## amorphous In-Zn oxide (In:Zn = 1:2), 18 O atoms (those within 4 Å of the defect) at an O vacancy with one H 3.9 Å away (charge -1; as H on metal; the missing O was bonded to 1 In and 3 Zn; the metals nearest to the vacant site are In at 1.7 Å, Zn at 1.8 Å, In at 2.4 Å, In at 2.5 Å and Zn at 3.2 Å)
DFT-r2SCAN results
remark: not checked against measurements; a learned potential made the glass; it may ionize in a larger cell; metals trap two of the electrons, and in HSE06 such forms are almost never as stable as charge +1; includes a lasting rearrangement of the glass; without the cell's charged background, about 0.2 eV higher per unit of positive charge
average initial-state O 1s BE shift vs. the same atoms in the defect-free cell: -0.05 eV

## amorphous In-Zn-O with In:Zn = 5:1, 13 O atoms (those within 4 Å of the defect) at an O vacancy (charge 0; the missing O was bonded to 3 In; nearest metals In at 1.8 Å, In at 1.9 Å, In at 2.2 Å, Zn at 3.4 Å and Zn at 3.5 Å)
DFT-r2SCAN results
remark: not checked against measurements; a learned potential made the glass; it may ionize in a larger cell; includes a lasting rearrangement of the glass
average initial-state O 1s BE shift vs. the same atoms in the defect-free cell: 0.04 eV